Simulation summary

PET-OMAD-S (machine-learned potential) run on TiMo2S4 in C2/m finished: volume = 15.9 Å³/atom
PBE run on Al5GaN3P3 in Cm, point defect S(N) (site 3 of 3), on 1 of 9 sublattice sites (remark: doubtful) finished: net spin moment of the cell = 0.000 μB, largest spin moment on one atom = 0.000 μB
PBEsol run on Ge5Sn3 in P-43m finished: volume = 27.4 Å³/atom
r2SCAN run on AsPTa in C2/m, (010) face, 6.7 Å thin film finished: surface energy = 1.86 J/m2